Computed values

formula & space group & case & functional & remark & result & measured \\
\hline
orthorhombic ytterbium fluoride & - & (010) surface plane, 13.5 Å thick film & PBEsol & - & surface formation energy 0.46 J/m² & - \\
Rh$_{4}$SiP & R$\bar{3}$m & - & PBEsol & - & density of states within about 0.4 eV of the Fermi energy 0.566 states/eV per atom & - \\
Pd2AgAuZn & Cmcm & - & PBEsol & - & calculated band gap 0.00 eV & - \\
NbRu$_{5}$NiAl$_{5}$ & I$\bar{4}$m2 & neutral V$_{Al}$ center (site 2 of 3), 24 atoms per supercell & HISS & - & density of states within about 0.4 eV of the Fermi energy 0.332 states/eV per atom & - \\
BaPdSn & P2$_{1}$3 & - & AM05 & doubtful: it includes the strain energy of another functional's geometry & E$_{f}$ -0.74 eV per atom & - \\
LiRuF$_{6}$ & P312 & neutral F$_{i}$ center, 24 atoms per supercell & PBEsol & - & total magnetic moment per cell 8 μB; highest spin moment of any atom 2.053 μB & - \\
La$_{3}$Au$_{3}$Al$_{4}$Ga$_{2}$ & Cm & - & PBEsol & - & mean atomic volume 21.8 Å^3/atom & - \\
LaCu$_{2}$Zn$_{4}$ & I4/mmm & (101) surface plane, 8.0 Å thick film & r2SCAN & - & density of states within about 0.2 eV of the Fermi energy 0.546 states/eV per atom & - \\
SrCuRhSb$_{2}$ & P4/nmm & (100) surface plane, 4.5 Å thick film & PBEsol+DMFT & - & calculated band gap 0.00 eV & - \\
Rb$_{4}$PbBr$_{6}$ & R$\bar{3}$c & neutral V$_{Rb}$ center (6-fold site), 44-atom simulation cell, with respect to the elemental phases & r2SCAN+rVV10 & doubtful: it includes the strain energy of another functional's geometry & defect formation enthalpy ΔH$_{f}$ 4.58 eV & - \\
MnNiSn$_{4}$ & I422 & - & MACE-MPA-0 (machine-learned potential) & - & mean atomic volume 20.0 Å^3/atom & - \\
Zr$_{6}$PdSe$_{2}$ & P$\bar{6}$2m & - & r2SCAN & - & density of states within about 0.2 eV of the Fermi energy 0.515 states/eV per atom & - \\
Ti$_{2}$TaSb & P4$_{2}$/mmc & neutral Sb$_{Ta}$ center, 32-atom simulation cell, with respect to the elemental phases & MACE-MPA-0 (machine-learned potential) & - & defect formation enthalpy ΔH$_{f}$ 0.92 eV & - \\
Hf$_{2}$Al$_{2}$Si$_{2}$C$_{5}$ & R3m & Pb$_{Al}$ center (3-fold site), 1 of 8 replaced & r2SCAN & - & density of states within about 0.4 eV of the Fermi energy 0.205 states/eV per atom & - \\
Sc$_{6}$Zn$_{5}$Si & Cmmm & neutral V$_{Sc}$ center (8-fold site), 36-atom simulation cell, with respect to the elemental phases & r2SCAN+rVV10 & - & defect formation enthalpy ΔH$_{f}$ 2.31 eV & - \\
CoRuNiGa$_{3}$ & I4/mmm & - & r2SCAN & doubtful: it includes the strain energy of another functional's geometry & alloy formation enthalpy from the P4/mmm parent compounds Co$_{2}$NiGa$_{3}$ and Ru$_{2}$NiGa$_{3}$ -8.265 meV atom⁻¹ & - \\
Cu$_{2}$CdSiS$_{2}$Te$_{2}$ & C2 & Bi$_{Te}$ center, 1 of 8 replaced & PBEsol & - & ΔE$_{sub}$ 1.31 eV & - \\
Ba$_{2}$TiSnS$_{6}$ & P4mm & - & SevenNet-l3i5 (machine-learned potential) & doubtful: the cell and its end members may not have kept one structure & alloy formation enthalpy from the P4mm parent compounds BaTiS$_{3}$ and BaSnS$_{3}$ 34.41 meV atom⁻¹ & - \\
MgMn$_{2}$Rh$_{3}$ & P4/mmm & Sn$_{Mg}$ center, 1 of 4 replaced & MACE-MPA-0 (machine-learned potential) & - & ΔE$_{sub}$ -0.47 eV & - \\
Pd$_{3}$In & P6$_{3}$/mmc & (0001) surface plane, 6.8 Å thick film & HISS & doubtful: it includes the strain energy of another functional's geometry & surface formation energy 1.25 J/m² & - \\
Sr$_{2}$Pt$_{3}$PdSi$_{4}$ & P$\bar{4}$m2 & - & r2SCAN & - & density of states within about 0.4 eV of the Fermi energy 0.436 states/eV per atom & - \\
In$_{2}$Te$_{3}$ (indium(III) telluride) & R$\bar{3}$c & (10$\bar{1}$1) surface plane, 12.2 Å thick film & HSEsol & - & calculated min. direct gap 0.990 eV & bulk In2Te3 (F-43m): smallest direct gap = 1.14 eV (298 K) \\
Mg$_{5}$Hf$_{3}$ & P4/mmm & - & WC & doubtful: it includes the strain energy of another functional's geometry & E$_{f}$ 0.02 eV per atom & - \\
CaPt$_{2}$ & P6$_{3}$/mmc & neutral B$_{i}$ center, 36-atom host supercell, Pt-rich regime & PET-OMat-S (machine-learned potential) & - & defect formation enthalpy ΔH$_{f}$ 0.68 eV & - \\